Simulation summary

Calculations on monoclinic Ca5Pb2MgBr16 [Cm] with HSEsol yield a calculated Eg^dir of 4.84 eV, a crystal density of 3.89 g/cm^3 and an energy above the convex hull of competing phases of 15 meV per atom.